Calculated properties

Compound	Symmetry	System	expt.	Theory	Remark	Result
hexagonal WSi₂	P6₂22	substitutional Er on the W site (Er_W), 1 in 9	-	PBEsol	doubtful	net spin magnetic moment per cell 2.491 μ_B; highest spin magnetic moment among all atomic sites 2.571 μ_B
Al1 Ba1 Zn2(112̄0)	R3m	4.3 Å film	-	HSE06	-	E_vac − EF 3.14 eV
Ir5 Mo1 Ti4(101)	P4/mmm	8.5 Å film	-	r2SCAN+SOC	-	E_vac − EF 3.94 eV
Hf1 Nb2 O9 Sr3	P4/mmm	neutral Sr vacancy (V_Sr) (site 1 of 2), 30-atom cell	-	r2SCAN+rVV10	-	average DOS within approximately ±0.4 eV of the Fermi level 0.179 states/eV per atom
Ag2 Au1 Pt1(112̄0)	R3̄m	8.4 Å film	-	optB88-vdW	doubtful	average DOS within approximately ±0.2 eV of the Fermi level 0.598 states/eV per atom
In4 Sc4 Y5	P1̄	-	-	optB88-vdW	-	average DOS within approximately ±0.4 eV of the Fermi level 1.151 states/eV per atom
Ca2 Pd2 Si1	Fdd2	-	-	r2SCAN+SOC	-	average DOS within approximately ±0.4 eV of the Fermi level 0.373 states/eV per atom
AgSbS2	P2/c	(010) surface, 11.4 Å film	-	LDA	doubtful: it includes the strain energy of another functional's geometry	surface energy 0.31 J m⁻²
Al3 Ca2 Se6	C2/m	-	-	PBEsol	-	ΔHf -1.13 eV per atom
Pd1 Ta2 Ti5	Fmm2	neutral Ti vacancy (V_Ti) (site 1 of 3), 32-atom cell	-	HSE06	-	average DOS within approximately ±0.4 eV of the Fermi level 0.902 states/eV per atom
Co5 Pd2	C2/m	-	-	MEAM (force field)	without LO-TO splitting	highest Γ-point phonon frequency 325 cm-1
Pd4 Si2 Sr1	P4₂/mnm	-	-	r2SCAN+SOC	-	average DOS within approximately ±0.4 eV of the Fermi level 0.442 states/eV per atom
NiMoO4	Cmcm	(110) surface, 9.4 Å film	-	HISS	-	highest spin magnetic moment among all atomic sites 1.770 μ_B
Al1 Au2 Ca1(112̄0)	R3̄m	8.9 Å film	-	PBEsol	doubtful	average DOS within approximately ±0.2 eV of the Fermi level 0.605 states/eV per atom
Cl1 F1 Rb1	I4/mmm	neutral Rb vacancy (V_Rb), 30-atom cell	-	PBEsol	-	computed widest band gap in the vicinity of the Fermi level 3.137 eV; computed occupied-unoccupied gap 0.000 eV
C2 Ge3 Si11	P1	substitutional N on the C site (N_C) (next to 4 Si), 1 in 4	-	PBEsol	-	substitutional energy -1.23 eV
body-centered cubic V	-	substitutional Ni (Ni_V), 1 in 32	-	r²SCAN	-	substitutional energy -0.53 eV
Pb6 Se5 Te1	C2/m	-	-	PET-OMat-S (machine-learned potential)	without LO-TO splitting	highest Γ-point phonon frequency 131 cm-1
In1 Np2 Pd2	P4/mbm	-	-	r²SCAN	not the ground state	magnetic moment 1.60 μB per atom
Au2 In1 Sn1	-	(112̄0) slab, about 8 Å thick (on the ordered crystal's own axes)	-	PBEsol	-	E_vac − EF 4.33 eV
B1 Ga1 Na2 O4	I4̄	-	-	HSE03	-	effective mass of electrons 0.44 m_0
orthorhombic FeSi₂	-	substitutional Ti on the Fe site (Ti_Fe) (site 2 of 2), 1 in 8	-	LDA	doubtful: it includes the strain energy of another functional's geometry	substitutional energy 2.53 eV
As1 Li1 Sn1	R3̄m	neutral Sn antisite on the As site (Sn_As), 24-atom cell, from the pure elements	-	r²SCAN	doubtful	formation energy E_f 1.19 eV
Ca2GaSi	Amm2	(110) surface, 8.9 Å film	-	WC	doubtful: it includes the strain energy of another functional's geometry	surface energy 0.89 J m⁻²
Ni4 Sc5 Zn1(110)	P4/mmm	8.9 Å film	-	EV93	-	computed band gap Eg 0.00 eV
Al5 N6 Sc1	P4̄m2	neutral N vacancy (V_N) (site 2 of 3), 48-atom cell, from the pure elements	-	PET-OMat-S+D3(BJ) (machine-learned potential)	-	formation energy E_f 4.37 eV
As1 Au1 Pd5	P4/mmm	substitutional Pt on the Pd site (Pt_Pd) (11-fold site), 1 in 20	-	r²SCAN	-	average DOS within approximately ±0.4 eV of the Fermi level 0.498 states/eV per atom
P1 Ru1 Ti1	P31m	substitutional Te on the P site (Te_P) (next to 6 Ru and 3 Ti), 1 in 9	-	r2SCAN+D3(BJ)-ATM	-	average DOS within approximately ±0.4 eV of the Fermi level 0.590 states/eV per atom
Mg1 Te1	R3̄m	substitutional Bi on the Te site (Bi_Te), 1 in 14	undoped Mg1 Te1 (phase not stated): band gap = 3.49 eV	rVV10	-	computed widest band gap in the vicinity of the Fermi level 1.268 eV; computed occupied-unoccupied gap 0.074 eV
S1 Sc2 Si1	R3̄m	-	-	PET-OMat-S (machine-learned potential)	-	frequency of the lowest Γ-point optical mode (negative values denote imaginary frequencies) 183.9 cm-1
zinc blende MgSe	F4̄3m	substitutional Mn on the Mg site (Mn_Mg), 1 in 27	undoped MgSe (zincblende, F-43m): band gap = 4.0 eV	vdW-DF2	-	computed widest band gap in the vicinity of the Fermi level 1.853 eV; computed occupied-unoccupied gap 1.853 eV
Pb5 S3 Te2(010)	R3̄m	4.3 Å film	-	r²SCAN	-	VBM depth below vacuum 4.80 eV